{"formula": "NbWMo", "sg": "P3m1", "case": "at 6 GPa", "xc": "r2SCAN meta-GGA", "electronic DOS in a window of about ±0.2 eV centered on the Fermi energy [states/eV per atom]": 0.455, "mean magnitude of the group velocity on the Fermi surface [10⁵ m/s]": 8.233}
{"formula": "W4MoN5", "sg": "P-6m2", "xc": "DFT-LDA", "remark": "doubtful", "electronic DOS in a window of about ±0.2 eV centered on the Fermi energy [states/eV per atom]": 0.557}
{"formula": "Zr₂AgC", "sg": "No. 194", "case": "-1% (0001) biaxial strain", "xc": "DFT-LDA", "electronic DOS in a window of about ±0.2 eV centered on the Fermi energy [states/eV per atom]": 0.759}
{"formula": "HfZrN2", "sg": "C2/m", "case": "+1.6% biaxial strain in the (010) plane", "xc": "DFT (PBEsol)", "electronic DOS in a window of about ±0.2 eV centered on the Fermi energy [states/eV per atom]": 0.313, "strain energy [meV/atom]": 9.578, "average in-plane normal stress (+ tensile, − compressive) [GPa]": 8.267}
{"formula": "TiS₂", "sg": "No. 164", "xc": "DFT-LDA", "electronic DOS in a window of about ±0.2 eV centered on the Fermi energy [states/eV per atom]": 0.211, "mean magnitude of the group velocity on the Fermi surface [10⁵ m/s]": 3.944}
{"formula": "Ti₂V₂Si₃Ge", "sg": "No. 25", "case": "[001] axis strained uniaxially by +1.5%", "xc": "DFT (PBEsol)", "electronic DOS in a window of about ±0.2 eV centered on the Fermi energy [states/eV per atom]": 0.660, "strain energy [meV/atom]": 1.613, "axial stress under uniaxial loading (tensile positive) [GPa]": 2.336}
{"formula": "HfAs", "sg": "No. 225", "xc": "DFT (PBE)", "electronic DOS in a window of about ±0.2 eV centered on the Fermi energy [states/eV per atom]": 0.469, "mean magnitude of the group velocity on the Fermi surface [10⁵ m/s]": 8.123, "G_VRH [GPa]": 59.67, "Hill Young's modulus EH [GPa]": 154.7, "second-order elastic constant C11 [GPa]": 315.0, "second-order elastic constant C12 [GPa]": 32.64}
{"formula": "ordered Mo₀.₅W₀.₅N", "sg": "No. 187", "case": "+1.6% (101̄0) biaxial strain", "xc": "DFT (PBEsol)", "electronic DOS in a window of about ±0.2 eV centered on the Fermi energy [states/eV per atom]": 0.548, "strain energy [meV/atom]": 12.20, "average in-plane normal stress (+ tensile, − compressive) [GPa]": 11.99}